Task: estimate the transition-state theory on RPBE result for a single Co adatom on Co(0001) under 3% biaxial compressive strain (remark: not checked against measurements).
Answer: hopping rate per path in the easiest direction at 25 °C 3.5e+10 s⁻¹ and hopping rate per path in the easiest direction at 100 °C 8.2e+10 s⁻¹

Task: estimate the transition-state theory on r2SCAN+rVV10 result for a single Ir adatom on Ir(111) with a 3:1 Ir:Cu mixed surface layer (remark: not checked against measurements; the added element's arrangement is assumed).
Answer: hopping rate per path in the easiest direction at 25 °C 0.0017 s⁻¹, hopping rate per path in the easiest direction at 100 °C 1.9 s⁻¹, hopping rate per path in the easiest direction at 250 °C 6000 s⁻¹ and hopping rate per path in the easiest direction at 400 °C 510000 s⁻¹

Task: estimate the transition-state theory on r2SCAN+rVV10 result for an isolated ruthenium adatom on the (100) surface of copper subjected to 1.5% tensile biaxial strain (remark: not checked against measurements).
Answer: hopping rate per path in the easiest direction at 25 °C 0.43 s⁻¹, hopping rate per path in the easiest direction at 100 °C 170 s⁻¹, hopping rate per path in the easiest direction at 250 °C 160000 s⁻¹ and hopping rate per path in the easiest direction at 400 °C 7e+06 s⁻¹

Task: estimate the transition-state theory on PBEsol with r2SCAN+rVV10's prefactor result for a lone Al adatom on a single pseudomorphic Al layer supported on Ru(0001) (remark: not checked against measurements; the added element's arrangement is assumed).
Answer: hopping rate per path in the easiest direction at 25 °C 1.9e+09 s⁻¹, hopping rate per path in the easiest direction at 100 °C 9.9e+09 s⁻¹, hopping rate per path in the easiest direction at 250 °C 6.5e+10 s⁻¹ and hopping rate per path in the easiest direction at 400 °C 1.8e+11 s⁻¹

Task: estimate the transition-state theory on r2SCAN+rVV10 result for a single Rh adatom on Si(111), with one H on each top Si atom (remark: this method missed its lab check on barriers; it lies within the top layers, so is no ordinary adatom; may depend on the cell and k-mesh).
Answer: hopping rate per path in the easiest direction at 25 °C 4.2e-08 s⁻¹, hopping rate per path in the easiest direction at 100 °C 0.00045 s⁻¹, hopping rate per path in the easiest direction at 250 °C 18 s⁻¹ and hopping rate per path in the easiest direction at 400 °C 6200 s⁻¹

Q: What does transition-state theory on PBEsol with r2SCAN+rVV10's prefactor give for a W monomer on a pseudomorphic Au monolayer supported on W(110) (remark: not checked against measurements; the adatom is metastable, as it's lower once it enters or rearranges the surface; functionals disagree on its spin; the added element's arrangement is assumed)?
A: The hopping rate per path in the easiest direction at 25 °C is 6.2 s⁻¹, the hopping rate per path in the easiest direction at 100 °C is 1300 s⁻¹, the hopping rate per path in the easiest direction at 250 °C is 580000 s⁻¹ and the hopping rate per path in the easiest direction at 400 °C is 1.7e+07 s⁻¹.

Task: estimate the transition-state theory on PBEsol with r2SCAN+rVV10's prefactor result for an isolated F adatom on single-layer WSe2 (remark: the same calculation in r2SCAN+rVV10 missed its lab check on barriers).
Answer: hopping rate per path in the easiest direction at 25 °C 1.4e+11 s⁻¹

Task: estimate the transition-state theory on PBEsol with r2SCAN+rVV10's prefactor result for a single Ru adatom on Mo(110) with Zr in a quarter of its top layer (remark: not checked against measurements; the added element's arrangement is assumed).
Answer: hopping rate per path in the easiest direction at 25 °C 6.5e-14 s⁻¹, hopping rate per path in the easiest direction at 100 °C 8.9e-09 s⁻¹, hopping rate per path in the easiest direction at 250 °C 0.0064 s⁻¹ and hopping rate per path in the easiest direction at 400 °C 11 s⁻¹

Task: estimate the transition-state theory on rev-vdW-DF2 with r2SCAN+rVV10's prefactor result for an adsorbed Ta monomer on graphene (remark: the same calculation in r2SCAN+rVV10 missed its lab check on barriers).
Answer: hopping rate per path in the easiest direction at 25 °C 38 s⁻¹, hopping rate per path in the easiest direction at 100 °C 5900 s⁻¹, hopping rate per path in the easiest direction at 250 °C 1.9e+06 s⁻¹ and hopping rate per path in the easiest direction at 400 °C 4.6e+07 s⁻¹

Q: What does transition-state theory on PBEsol give for a single Rh adatom on Rh(111) with a 3:1 Rh:Pd mixed surface layer (remark: not checked against measurements; functionals disagree on its spin; the added element's arrangement is assumed)?
A: The hopping rate per path in the easiest direction at 25 °C is 2900 s⁻¹, the hopping rate per path in the easiest direction at 100 °C is 180000 s⁻¹, the hopping rate per path in the easiest direction at 250 °C is 2e+07 s⁻¹ and the hopping rate per path in the easiest direction at 400 °C is 2.7e+08 s⁻¹.

Q: What does transition-state theory on PBEsol give for an adsorbed Ti monomer on two Ti monolayers grown pseudomorphically on Ta(110) (remark: not checked against measurements; the added element's arrangement is assumed)?
A: The hopping rate per path in the easiest direction at 25 °C is 8.3e+09 s⁻¹ and the hopping rate per path in the easiest direction at 100 °C is 2.2e+10 s⁻¹.

Q: What does transition-state theory on PBEsol with r2SCAN+rVV10's prefactor give for an Au monomer on bare AlN(10-10) (remark: the same calculation in r2SCAN+rVV10 missed its lab check on barriers)?
A: The hopping rate per path in the easiest direction at 25 °C is 480000 s⁻¹, the hopping rate per path in the easiest direction at 100 °C is 1.2e+07 s⁻¹, the hopping rate per path in the easiest direction at 250 °C is 4.5e+08 s⁻¹ and the hopping rate per path in the easiest direction at 400 °C is 3.4e+09 s⁻¹.